a Si dangling bond (backed by three Si) near the interface of La-doped HfO2/SiO2 on Si(001) (0.7 Å into the Si from interface 4, the lower (001) face of Si against SiO2) was studied in DFT-HSE06 (remark: one site in one model; shallow levels aren't counted), where its preferred charge state for a Fermi level at the Si valence-band edge equals 1 e and its charge state of lowest formation energy at the Si conduction band minimum equals -1 e.
interstitial H near the interface of SiO2 on Si(001) under 1.5% biaxial tension (8.2 Å into Si from interface 1, 2 Si bonds at q = +1, 1 Si bonds at q = -1) was studied in TASK (remark: one site in one model; shallow levels aren't counted), where its preferred charge state for a Fermi level at the Si valence-band edge equals 1 e and its charge state of lowest formation energy at the Si conduction band minimum equals -1 e.